Simulation summary

wurtzite AlN (P6₃mc, No. 186), Al monovacancy adjacent to the H interstitial, charge -1, spin 1/2, about Cs symmetry, nucleus: N with 4 Al at 1.89 to 1.90 Å, 2.88 Å from the atom with the most spin by DD-PBE0 on HSE06 geometries -> isotropic ¹⁴N hyperfine coupling a 3.83 MHz, axial ¹⁴N hyperfine coupling b (A∥ = a + 2b) 2.21 MHz, net spin on the atom (in its Voronoi cell) 0.037 electrons
beta-Si₃N₄, O-on-N substitution adjacent to a N monovacancy, charge -1, spin 1/2, on the N site with 3 Si at a mean 1.73 Å and the N site with 3 Si at a mean 1.74 Å, about Cs symmetry, nucleus: N with 3 Si at 1.72 to 1.78 Å, 3.28 Å from the atom with the most spin, mean of 2 alike by r2SCAN on HSE06 geometries (remark: in a test radical the isotropic part was over 25% off the all-electron value) -> isotropic ¹⁴N hyperfine coupling a 7.64 MHz, axial ¹⁴N hyperfine coupling b (A∥ = a + 2b) 1.20 MHz
wurtzite GaN, Sb-on-Ga substitution, charge +1, spin 1/2, about C3v symmetry, nucleus: N with 3 Ga at 1.97 Å and 1 Sb at 2.07 Å, 3.44 Å from the atom with the most spin, mean of 3 alike by PBEsol on HSE06 geometries -> isotropic ¹⁴N hyperfine coupling a 59.1 MHz, axial ¹⁴N hyperfine coupling b (A∥ = a + 2b) 6.03 MHz, quadrupole coupling eQVzz/h of ¹⁴N 1.02 MHz, net spin on the atom (in its Voronoi cell) 0.128 electrons
sinoite (Si₂N₂O), B-on-Si substitution adjacent to an O monovacancy, charge 0, spin 1/2, about C1 symmetry, nucleus: N with 3 Si at 1.71 to 1.74 Å, 1.74 Å from the atom with the most spin by r2SCAN on HSE06 geometries (remark: in a test radical the isotropic part was over 25% off the all-electron value) -> isotropic ¹⁴N hyperfine coupling a 32.7 MHz, axial ¹⁴N hyperfine coupling b (A∥ = a + 2b) 3.40 MHz